Computed values

Q: What does harmonic transition-state theory on r²SCAN+rVV10//rev-vdW-DF2 give for *CH3C(C)C(C)CH2 + *O → *CH3C(C)C(C)CH + *OH on Ru(10-11) (remark: the same calculation in rev-vdW-DF2 missed its lab check on barriers)?
A: The lg(kf/s⁻¹) at 200 °C, site-normalised, unit coverages is -5.0, the lg(kf/s⁻¹) at 300 °C, site-normalised, unit coverages is -1.8, the lg(kf/s⁻¹) at 400 °C, site-normalised, unit coverages is 0.4 and the log₁₀(k_−1/s⁻¹), reverse step, per site with θ = 1 for each reacting adsorbate, T = 300 °C is 2.3.

Task: estimate the harmonic transition-state theory on optB88-vdW//rev-vdW-DF2 result for the dissociation step *Mo(C6H6)(CO)2 → *Mo(C6H6)(CO) + *CO on the (110) facet of Mo (remark: the same calculation in rev-vdW-DF2 missed its lab check on barriers; the saddle has no imaginary mode on a rigid slab; the barrier may be too low, as DFT didn't follow the whole path).
Answer: log10 of the rate constant of the forward reaction in s⁻¹ at 200 °C 6.7, log10 of the rate constant of the forward reaction in s⁻¹ at 300 °C 7.8 and log10 of the rate constant of the forward reaction in s⁻¹ at 400 °C 8.6